Simulation summary

Calculations on Eu2CdBi2 [Cmc21] with r2SCAN yield a formation energy per atom of -0.87 eV atom⁻¹.
With r2SCAN+SOC, we obtain for orthorhombic NbWB2 [Amm2, #38] (remark: doubtful: it includes the strain energy of another functional's geometry) a formation energy per atom of -0.62 eV atom⁻¹.
With HSE06, we obtain for tetragonal Ca2PtAu [P4/mmm, #123] a formation energy per atom of -0.82 eV atom⁻¹.
Calculations on tetragonal ScNbV2P2 [I4mm, #107] with r2SCAN+SOC yield a formation energy per atom of -1.09 eV atom⁻¹.
With r2SCAN, we obtain for Ba2CaSr3F6 [C2/m] a formation energy per atom of -3.06 eV atom⁻¹.
With HSE06, we obtain for Mo2Sn3Si [Fmm2] a formation energy per atom of 0.07 eV atom⁻¹.
With r2SCAN, we obtain for orthorhombic Hf3Co6AlIn2 [Immm, #71] a formation energy per atom of -0.36 eV atom⁻¹.
With AM05, we obtain for tetragonal YPd6Ga [P4/mmm, #123] a formation energy per atom of -0.66 eV atom⁻¹.
With r2SCAN, we obtain for rhombohedral ordered HgSe0.8Te0.2 [R-3m, #166] a formation energy per atom of -0.10 eV atom⁻¹.
With revTPSS, we obtain for rhombohedral Sc2SiTe [R3m, #160] a formation energy per atom of -0.95 eV atom⁻¹.
With r2SCAN, we obtain for stannite-type Cu2CoSiS4 (remark: not the ground state) a formation energy per atom of -0.58 eV atom⁻¹.
Calculations on tetragonal LiTi2As3 [P-4m2, #115] with PBEsol yield a formation energy per atom of -0.67 eV atom⁻¹.